Calculated properties

PBE0@PBE run on Cd4P6ICl in C2, +1.6% equibiaxial strain in (010) finished: theoretical band gap = 2.50 eV
rigid-ion Morse (force field) run on scandium aluminate in C2/m, -2.25% strain applied along the [100] axis finished: energy relative to the unstrained cell = 3.406 meV/atom, uniaxial stress, positive in tension = -4.329 GPa
PBEsol run on MnCoNi2 in Pmmm, -3.6% strain applied along the [100] axis finished: lattice constant a = 2.373 Å, lattice constant b = 3.574 Å, lattice constant c = 4.925 Å, density = 9.194 g/cm³, mean distance to the nearest neighbour = 2.373 Å, shortest distance from Co to its first shell of neighbours = 2.373 Å
r2SCAN run on Ba2Bi2O5 in P21/c finished: volume = 18.8 Å³ per atom
PBE run on Sc2Al5BN8 in P3m1 finished: hole mass (harmonic mean over directions) = 1.742 m_e
PBE run on LuScMn2O6 in P-3m1 finished: magnetic moment = 0.77 μB per atom
PBE run on LiCr2InF8 in I422 (remark: doubtful) finished: largest spin moment on one atom = 3.037 μB, hole mass (harmonic mean over directions) = 5.091 m_e
r2SCAN run on cubic perovskite SnTiO3 finished: volume = 12.0 Å³ per atom
PBE0@PBE run on WMoSe4, freestanding sheet finished: ionization energy = 5.76 eV
MACE-MPA-0 (machine-learned potential) run on W3MoSi8 in C2/m finished: bulk modulus = 295 GPa
PET-OMAD-S+D3(BJ) (machine-learned potential) run on Zn6SSe5 in Cm finished: volume = 21.1 Å³ per atom
PBEsol run on NbVO4 in Cmmm, +2.25% biaxial strain in the (001) plane, other dimensions held (remark: not the ground state) finished: mean distance to the nearest neighbour = 2.000 Å, shortest distance from O to its first shell of neighbours = 1.981 Å, longest distance from O to its first shell of neighbours = 2.034 Å
RPBE+D3 run on rock-salt gallium(III) phosphide in Fm-3m finished: formation energy = -0.06 eV per atom; vs measured: GaP (cubic, F-43m): formation enthalpy -102.5 kJ/mol (298 K)
HSE06 run on CoO in P42/mmc, on the lattice of PdO finished: magnetic moment = 1.50 μB per atom
EAM (force field) run on PtAu in P-6m2, +1.5% equibiaxial strain in (0001) (remark: without LO-TO splitting) finished: highest zone-center phonon = 142 cm⁻¹
LDA run on CoAl in Pm-3m, on the lattice of RuAl finished: magnetic moment = 0.00 μB per atom